Simulation summary

Stillinger-Weber (force field) gives the (010) surface of Cd3S2Te (space group Imm2) (12.8 Å film) an E_surf of 0.85 J/m^2.
EAM (force field) gives the (100) surface of Ta3Mo (space group Pmma) (9.2 Å film) an E_surf of 2.07 J/m^2.
r²SCAN+rVV10 predicts that NiNbO4(100) (space group C2/m) (11.4 Å film) has an E_surf of 1.52 J/m^2.
LDA gives Sr2Pd4As3(100) (space group I-4m2) (4.3 Å film) (remark: doubtful: it includes the strain energy of another functional's geometry) an E_surf of 1.28 J/m^2.
r2SCAN predicts that NaCaClBr2(100) (space group Cmcm) (4.1 Å film) has an E_surf of 0.27 J/m^2.
PBEsol predicts that MgCuP(10-10) (space group P-62m) (5.4 Å film) has an E_surf of 1.27 J/m^2.
r2SCAN predicts that SrFe2NAs(100) (space group Cmcm) (3.9 Å film) has an E_surf of 1.29 J/m^2.
HSEsol gives Pt2AgZn2(100) (space group P4/mbm) (11.0 Å film) (remark: doubtful: it includes the strain energy of another functional's geometry) an E_surf of 1.71 J/m^2.
PBEsol gives CaLa2ThN4(100) (space group I4/mmm) (10.2 Å film) an E_surf of 0.67 J/m^2.
HSEsol gives BeTl2GeTe4(001) (space group I-42m) (13.1 Å film) (remark: doubtful: it includes the strain energy of another functional's geometry) an E_surf of 0.58 J/m^2.
r2SCAN gives the (10-11) surface of FePt4 (space group R-3m) (7.1 Å film) an E_surf of 2.04 J/m^2.
HSE06 gives the (001) surface of K2HgSnSe4 (space group I-42m) (10.4 Å film) an E_surf of 0.60 J/m^2.
r²SCAN+SOC gives the (010) surface of Pd6ZnIn5 (space group C2/m) (20.5 Å film) (remark: doubtful: it includes the strain energy of another functional's geometry) an E_surf of 0.86 J/m^2.
r2SCAN predicts that Mn3B4(100) (space group Immm) (5.8 Å film) (remark: doubtful) has an E_surf of 2.93 J/m^2.
HSE06 gives Pt3CuAl6(11-20) (space group P3m1) (6.3 Å film) (remark: doubtful: it includes the strain energy of another functional's geometry) an E_surf of 1.49 J/m^2.
r²SCAN+D3(BJ) predicts that the (110) surface of Na3BrI2 (space group I4/mmm) (15.7 Å film) (remark: doubtful: it includes the strain energy of another functional's geometry) has an E_surf of 0.20 J/m^2.
r2SCAN gives MgTiTa(110) (space group P4/nmm) (6.9 Å film) an E_surf of 1.79 J/m^2.
r²SCAN+SOC predicts that MgLaRhGe2(100) (space group I-4m2) (10.4 Å film) (remark: doubtful: it includes the strain energy of another functional's geometry) has an E_surf of 1.38 J/m^2.
MS1 predicts that Sc2Te3(010) (space group P21/m) (10.1 Å film) (remark: doubtful: it includes the strain energy of another functional's geometry) has an E_surf of 0.57 J/m^2.
r²SCAN+SOC predicts that Pt2Ag3(110) (space group P42/m) (8.9 Å film) (remark: doubtful: it includes the strain energy of another functional's geometry) has an E_surf of 1.63 J/m^2.
MEAM (force field) predicts that TiV5(100) (space group Cmmm) (8.6 Å film) has an E_surf of 2.19 J/m^2.
r2SCAN gives Pt5Ni(010) (space group Cmmm) (11.6 Å film) (remark: doubtful) an E_surf of 1.89 J/m^2.
optB88-vdW gives V5Mo(110) (space group C2/m) (11.0 Å film) (remark: doubtful: it includes the strain energy of another functional's geometry) an E_surf of 2.89 J/m^2.
HISS predicts that the (110) surface of Mg2ZnS2Se (space group Cmc21) (12.0 Å film) (remark: doubtful: it includes the strain energy of another functional's geometry) has an E_surf of 0.49 J/m^2.